DFT results

| Compound | Space group | System | Method | Remark | Formation energy E_f [eV] |
|---|---|---|---|---|---|
| Fe3PtPd2 | Pmmm | neutral Fe-on-Pt antisite, 36-atom cell, from the pure elements | SevenNet-l3i5 (machine-learned potential) | - | 1.2 |
| W2Mo2STe7 | P1 | neutral H interstitial, 24-atom cell, from the pure elements | vdW-DF3-opt2 | - | 0.4 |
| Ga5N2P2Sb | Cm, no. 8 | neutral Ga antisite on the N site (Ga_N) (1-fold site), 30-atom supercell, referenced to the pure elements | PBEsol | doubtful: a label or description may not fit the structure that was computed | 0.1 |
| Ti2Ba3O6 | I4/mmm, no. 139 | neutral vacant Ti site (Va_Ti), 44-atom supercell, referenced to the pure elements | GAM | doubtful: it includes the strain energy of another functional's geometry | 0.8 |